1. O diffusion along the coincidence interface of Ir(111) with N-terminated wurtzite AlN(000-1), 4:3 surface unit cells, twist angle 30°, in-plane strain in AlN of 1% and 1%: RPBE (remark: the same calculation in r2SCAN missed its lab check; an idealized interface; metastable, as the host can rebuild around the defect) energy of the interstitial O above the most stable state of O there 0.00 eV
2. O diffusion along the coincidence interface of Ru(0001) with N-terminated TiN(111), matched at 16:13 surface cells, rotated by 13.9°, TiN strained by 0.3% and 0.3%: DFT (PBEsol) (remark: the same calculation in r2SCAN missed its lab check; an idealized interface; some host atoms leave their sites in the lowest form) energy of the interstitial O above the most stable state of O there 0.60 eV